DFT results

We ran rev-vdW-DF2 on the dissociation of adsorbed CCHCHCO into adsorbed CCHCHC and O on Ni(111) (remark: not checked against measurements) and found that its reaction energy (each species adsorbed separately) is -0.28 eV.

We ran RPBE//rev-vdW-DF2 on breakdown of Al(CH3)2I already adsorbed on molybdenum (111) into Al(CH3)I* and CH3* (remark: this method puts whole depositions too far uphill) and found that its reaction energy (each species adsorbed separately) is 0.07 eV.

We ran RPBE//r²SCAN+rVV10 on the reaction HfCp2Me2 → Hf(C5H5)2Me* + Me* (HfCp2Me2 = bis(cyclopentadienyl)dimethylhafnium) on bare Ru(0001) (1.01 nm² cell) (remark: not checked against measurements) and found that its reaction energy (from the separated reactants to the adsorbed products) is 0.34 eV.

When the reaction CHCHO* → HCO* + CH* on Ir(111) is calculated with rev-vdW-DF2 (remark: not checked against measurements), the reaction energy (each species adsorbed separately) is -0.42 eV.

When the etch step *WBr3 + *Br → WBr4(g) (the W is an adatom, and takes Br from the terrace) on W(110) with 0.9 Br per nm² on its terrace (1.13 nm² cell) is calculated with RPBE//r²SCAN+rVV10 (remark: not checked against measurements; the initial surface has a lower form), the reaction energy (to the adsorbed product in its lowest form found) is 0.29 eV.

When the reaction [C2H3O2]* + MoF6 → F* + [C2H3O2]MoF5 at a full inhibitor layer of acetic acid (bound by AcOH + NH2* → C2H3O2* + NH3; 4.3 per nm²) on amorphous Si3N4 with 4.3 NH2 and 4.3 NH per nm² (1.16 nm² cell) is calculated with r²SCAN+rVV10 (remark: not checked against measurements; its edge-sharing tetrahedra may be unusually reactive; one patch of a glass that a learned potential made; the slab has a lower form), the reaction energy (from the separated reactants to the adsorbed products) is -0.80 eV and the reaction energy (from the separated reactants to the separated products) is -0.21 eV.

When the HfH* → Hf* + H* step on the (100) surface of HfN with mixed Hf/N termination is calculated with RPBE//rev-vdW-DF2 (remark: this method puts whole depositions too far uphill; the program warned about an electronic state), the reaction energy (each species adsorbed separately) is 0.59 eV.

When the surface reaction MoCl5(ads) + SiH3(ads) → MoCl4(ads) + SiH3Cl(ads) on Si-terminated tetragonal MoSi2(112) is calculated with optB88-vdW//rev-vdW-DF2 (remark: this method puts whole depositions too far uphill), the reaction energy (each species adsorbed separately) is 0.60 eV.